DFT results

[PBEsol] TaNi7 in C2/m: formation energy from the elements = -0.18 eV per atom
[PET-OMat-S (machine-learned potential)] Ti3NbB4 in R-3m: formation energy from the elements = -0.41 eV per atom
[PBEsol] Os4FeGa5 in P4/mmm, -0.8% biaxial strain in the (110) plane: net spin moment = 0.10 Bohr magnetons per atom
[PET-MAD-S 1.6 (machine-learned potential)] LiIn3As2S2 in P-4m2: mean atomic volume = 25.5 Å^3/atom